Calculated properties

| compound | case | functional | remark | RA_doped − RA_clean [fΩ m²] | Sharvin-corrected specific resistance [fΩ m²] | mean electron reflectance [%] | conductance per area from the Landauer formula [×10¹⁵ S/m²] |
|---|---|---|---|---|---|---|---|
| silicon at a Σ3 (110) twist grain boundary in body-centered cubic tungsten | substituted for W, areal solute concentration 2.35 atoms/nm² | PBEsol + spin-orbit coupling + Landauer transport | the same calculation in r2SCAN missed its lab check on pure metals' clean boundaries; the functionals differ widely on the added resistance; may not be converged | 0.050 | 1.70 | 56.0 | 0.3300 |